Calculations on a random distribution of Ag on the Mo sublattice of molybdenum (Mo) (Im-3m) (concentration of 3.0 per 100 host sites) with GGA-PBEsol yield a d_min(Ag–Ag) of 2.70 Å, a shortest Ag–Mo distance of 2.72 Å and a d_min(Mo–Mo) of 2.60 Å.